{"formula": "PbZr2GeO8", "sg": "I-42m", "xc": "DFT-r2SCAN", "remark": "without LO-TO splitting", "highest zone-center phonon [cm-1]": 733}
{"formula": "BaTaNbO6", "sg": "Pmc21", "xc": "DFT-PBEsol", "remark": "without LO-TO splitting", "highest zone-center phonon [cm-1]": 824}
{"formula": "K2ZrAs2O6", "sg": "R-3m", "xc": "DFT-r2SCAN", "remark": "without LO-TO splitting", "highest zone-center phonon [cm-1]": 767}
{"formula": "CsLaS2", "sg": "R-3m", "xc": "r2SCAN+rVV10", "remark": "without LO-TO splitting", "highest zone-center phonon [cm-1]": 247}
{"formula": "PtRb2S2", "sg": "Immm, no. 71", "xc": "r2SCAN+rVV10", "remark": "without LO-TO splitting", "highest zone-center phonon [cm-1]": 353}
{"formula": "SrS4O13", "sg": "P1", "xc": "DFT-r2SCAN", "remark": "without LO-TO splitting", "highest zone-center phonon [cm-1]": 1475}
{"formula": "BiO4Pa", "sg": "Pmmn, no. 59", "xc": "DFT-r2SCAN", "remark": "without LO-TO splitting", "highest zone-center phonon [cm-1]": 627}
{"formula": "I2O6Zn", "sg": "P2_1, no. 4", "xc": "DFT-r2SCAN", "remark": "without LO-TO splitting", "highest zone-center phonon [cm-1]": 818}